Calculated properties

We ran r2SCAN+SOC on a Pb_Mg center in Sn3Pd3Mg2 (P63/mcm, hexagonal) (1 out of 8) (remark: doubtful: it includes the strain energy of another functional's geometry) and found that its substitution energy is 1.6 eV.
We ran DFT (r2SCAN) on a Ca_La center in AlGa3Pt4La2 (P-4m2, tetragonal) (1 out of 8) and found that its substitution energy is 0.6 eV.
When a B_C center in AuNb2C (P63/mmc, hexagonal) (1 out of 8) is calculated with DFT-LDA (remark: doubtful: it includes the strain energy of another functional's geometry), the substitution energy is 0.5 eV.
When a P_N center (next to 3 Mo and 3 W) in CrMo2WN4 (P-6m2, hexagonal) (1 out of 16) is calculated with DFT (PBEsol), the substitution energy is 2.6 eV.
When As substituting for Cd in Cu2CdSnTe4 (I-42m) (1 in 4) is calculated with DFT (PBEsol), the substitution energy is 1.8 eV.
When a Re_Cu center in Heusler AlCu2Ti (1 out of 16) is calculated with DFT (PBEsol), the substitution energy is 0.2 eV.
We ran PET-MAD-S 1.6 (machine-learned potential) on Sn substituting for Mo in ZrNbMoN3 (P-3m1) (1 in 8) and found that its substitution energy is 2.6 eV.
When a Cu_Ni center (4-fold site) in Ga2Ni4La2Ca (C2/m, monoclinic) (1 out of 12) is calculated with r2SCAN+rVV10 (remark: doubtful: it includes the strain energy of another functional's geometry), the substitution energy is 0.2 eV.
When a Br_S center (3-fold site) in stibnite (antimony trisulfide) (1 out of 24) is calculated with r2SCAN+D4 (remark: doubtful: it includes the strain energy of another functional's geometry), the substitution energy is 0.3 eV.
We ran r2SCAN+SOC on a Mo_Ta center in TaTi5 (P-62m, hexagonal) (1 out of 6) (remark: doubtful: it includes the strain energy of another functional's geometry) and found that its substitution energy is 0.2 eV.
When Mn substituting for Ti (next to 4 Bi and 8 Ti) in Ti7Bi (I4/mmm) (1 in 28) is calculated with hybrid DFT (HSE06) (remark: doubtful: it includes the strain energy of another functional's geometry), the substitution energy is -0.8 eV.
We ran DFT (PBEsol) on a N_S center (site 4 of 4) in PdK4P2S8 (P-1, triclinic) (1 out of 16) and found that its substitution energy is 2.2 eV.